Simulation summary

Calculations on silicon carbide in Cmmm with r2SCAN+D3(BJ) yield a maximum distance from C to its first-shell neighbors of 1.369 Å.
With r2SCAN meta-GGA, we obtain for silver dicyanamide in Pnma a maximum distance from C to its first-shell neighbors of 1.287 Å.
With HSE06+D3, we obtain for cyanogen in Pbca (P = 2 GPa) a maximum distance from C to its first-shell neighbors of 1.152 Å and a ΔV/V$_{0}$ of -16.58 %.
With r2SCAN meta-GGA, we obtain for Sn$_{7}$C (tin carbide) in Pmm2 (uniaxially strained by +0.75% along [001]) a maximum distance from C to its first-shell neighbors of 2.424 Å and a mean lateral strain ε$_{lat}$ of -0.235 %.
Calculations on magnesium sesquicarbide in C2/m (under biaxial strain of +1.5% in the (100) plane) with HSE06 hybrid DFT yield a maximum distance from C to its first-shell neighbors of 1.320 Å and an ε$_{zz}$ (z normal to the (100) plane) of -1.472 %.
Calculations on V$_{3}$C$_{2}$N in Immm (under biaxial strain of +0.5% in the (001) plane) with r2SCAN meta-GGA yield a maximum distance from C to its first-shell neighbors of 2.071 Å and an ε$_{zz}$ (z normal to the (001) plane) of -0.305 %.
Calculations on Ge$_{7}$C in Amm2 (under biaxial strain of +1.6% in the (001) plane) with r2SCAN meta-GGA yield a maximum distance from C to its first-shell neighbors of 2.265 Å and an ε$_{zz}$ (z normal to the (001) plane) of -1.221 %.